Within r2SCAN+rVV10, an F atom (bonded to Si of the surface) of reacted SiF4 (split into F3Si (on Ge) and F (on Si)) on bare Si$_{0.5}$Ge$_{0.5}$(100) slab with surface dimers buckled in a p(2 × 2) pattern (adsorbed at an areal density of 0.82/nm²) (remark: one random arrangement of the alloy; other products may be lower) is found to have a F–Si bond length to the surface of 1.61 Å and a z − z(top heavy atom of the adsorbate-free surface) of 1.1 Å.
The F$_\text{O}$-P$_\text{Si}$ complex in sinoite (disilicon dinitride oxide) (charge state 0, C1 symmetry) was studied in HSE06 at r2SCAN's lattice, where its F–Si bond length at the defect equals 1.582 Å.
Within r2SCAN+rVV10, an F atom (bonded to Si; one of 3 alike) of intact adsorbed SiF4 on fluorinated monoclinic HfO$_{2}$($\bar{1}$11) surface (18.3 F/nm²) (adsorbed at an areal density of 0.76/nm²) (remark: the surface is metastable, as it has a lower form) is found to have a length of the F–Si bond of 1.55 Å and a z − z(top heavy atom of the adsorbate-free surface) of 2.2 Å.
Within r2SCAN+rVV10, an F atom (bonded to Si; one of 2 alike) of intact adsorbed SiF2 on bare NiSi(010), in the setting Pnma, whose b is the shortest axis (coverage 0.89 per nm²) (remark: the thin slab distorts; the surface is metastable, as it has a lower form; at best metastable, as a reacted form is lower) is found to have a length of the F–Si bond of 1.60 Å and a z − z(top heavy atom of the adsorbate-free surface) of 2.7 Å.